Ag1 Na1 Te1 [Pnma, no. 62] | r²SCAN+rVV10 | net magnetic moment μ 0.00 μB per atom
Ta4 W1 [I4/m, no. 87] | r²SCAN | net magnetic moment μ 0.00 μB per atom
Cu2 La3 Si3 [Cmcm, no. 63] | r²SCAN | net magnetic moment μ 0.00 μB per atom
Li2PdBr4 [Cmce] | r²SCAN+rVV10 | net magnetic moment μ 0.00 μB per atom
As3 Cu1 Sn2 [Cc, no. 9] | r²SCAN+rVV10 | net magnetic moment μ 0.00 μB per atom
Ge2 Pt1 Sm1 [Immm, no. 71] | r²SCAN (remark: 4f moments left out) | net magnetic moment μ 0.00 μB per atom
HfSi53 [F-43m] | HSE06 | net magnetic moment μ 0.00 μB per atom
Hf2Ni12P7 [P-6] | r²SCAN | net magnetic moment μ 0.00 μB per atom
Er2MgTe4 [Fd-3m] | r²SCAN+rVV10 (remark: 4f moments left out) | net magnetic moment μ 0.00 μB per atom
Al2SeO6 [Pnnm] | r²SCAN | net magnetic moment μ 0.00 μB per atom
Ba2 Ge1 Se1 [Cmcm, no. 63] | r²SCAN+rVV10 | net magnetic moment μ 0.00 μB per atom
Ba1 Bi1 In1 [Pnma, no. 62] | r²SCAN+rVV10 | net magnetic moment μ 0.00 μB per atom
B3 C16 Hg2 In1 N16 [P3m1, no. 156] | HSE06+D3 | net magnetic moment μ 0.00 μB per atom
Cr1 Fe3 [Pm-3m, no. 221] | r²SCAN | net magnetic moment μ 0.96 μB per atom
La4Ga2O9 cuspidine | PBEsol | net magnetic moment μ 0.00 μB per atom
Mn2 Rh1 S8 Ti2 [C2/m, no. 12] | r²SCAN | net magnetic moment μ 0.00 μB per atom